Simulation summary

According to harmonic transition-state theory on rev-vdW-DF2, the elementary step Me-amd_ads + H2O_ads → HMe-amd_ads + OH_ads on the (10-15) facet of Ru (HMe-amd: N,N'-dimethylacetamidine, Me-amd: N,N'-dimethylacetamidinate) (remark: this method missed its lab check on barriers; no saddle, as the path falls straight to the products) has a log10 k_fwd (s⁻¹ per site, unit coverages) at 200 °C of 8.3, a log10 k_fwd (s⁻¹ per site, unit coverages) at 300 °C of 8.8, a log10 k_fwd (s⁻¹ per site, unit coverages) at 400 °C of 9.1 and a log10 of the backward rate constant in site⁻¹ s⁻¹ at 300 °C and unit coverages of 7.6. According to harmonic transition-state theory on RPBE//rev-vdW-DF2, acac* + O* → CH3C(O)CC(CH3)O* + OH* on the Mo(110) surface (acac: acetylacetonate) has a log10 k_fwd (s⁻¹ per site, unit coverages) at 200 °C of -3.1, a log10 k_fwd (s⁻¹ per site, unit coverages) at 300 °C of -0.2, a log10 k_fwd (s⁻¹ per site, unit coverages) at 400 °C of 1.8 and a log10 of the backward rate constant in site⁻¹ s⁻¹ at 300 °C and unit coverages of 3.6. According to harmonic transition-state theory on r²SCAN+rVV10//rev-vdW-DF2, the reaction CH3C(O)CHCHCHCH* → CH3C(O)CHCHCHC* + H* on Rh(211) (remark: the same calculation in rev-vdW-DF2 missed its lab check on barriers; the slab's lower magnetic state isn't used) has a 200 °C forward rate constant, log10(k/s⁻¹) of 12.7, a 300 °C forward rate constant, log10(k/s⁻¹) of 12.7, a 400 °C forward rate constant, log10(k/s⁻¹) of 12.8 and a log10 of the backward rate constant in site⁻¹ s⁻¹ at 300 °C and unit coverages of 5.6.